[DFT (PBEsol)] ZnGeO3 (C2/m): volume = 10.5 Å³/atom
[DFT (PBEsol)] ZrTaNb4N6 (P3m1, no. 156), -1.5% biaxial strain parallel to (0001): volume = 10.4 Å³/atom
[DFT (PBE)] omeiite (OsAs2) (Pnnm, no. 58), +1.5% biaxial strain parallel to (010): electron effective mass m* = 0.30 mₑ
[DFT (PBEsol)] ordered In0.5Al0.5Sb (P-4m2, no. 115), +1.5% biaxial strain parallel to (001): lattice strain perpendicular to the (001) planes = -1.624 %
[DFT (PBE)] ordered Ge0.25Si0.75O2 (C2, no. 5) (remark: doubtful: it includes the strain energy of another functional's geometry): formation energy from the elements = -2.40 eV atom⁻¹
[GW (G0W0@PBE)] geikielite (MgTiO3) (R-3), +2% biaxial strain in the (0001) plane: calculated direct band gap = 5.485 eV; vs experiment: unstrained MgTiO3 (geikielite, R-3): band gap 3.7 eV
[MACE-MPA-0 (machine-learned potential)] ordered Cd0.5Zn0.5O (P3m1, no. 156): lowest zone-centre optic mode frequency (negative when imaginary) = 67.38 1/cm
[r2SCAN meta-GGA] hexagonal MnFeP (P-62m, no. 189): formation energy from the elements = -0.55 eV atom⁻¹
[PBE+rVV10L] InNbS2Se2 (Pm, no. 6): D(E) averaged from about 0.2 eV below to about 0.2 eV above EF = 0.263 states/eV per atom
[GFN1-xTB (tight binding)] Ga3PAs2 (Cm, no. 8): volume = 23.5 Å³/atom
[r2SCAN+D3(BJ)] ordered MoS1.5Se0.5 (P3m1, no. 156), at p = 1.5 GPa: volume = 17.9 Å³/atom
[CHGNet 0.3.0 (machine-learned potential)] MoSSe, two-dimensional crystal: lowest zone-centre optic mode frequency (negative when imaginary) = 149.0 1/cm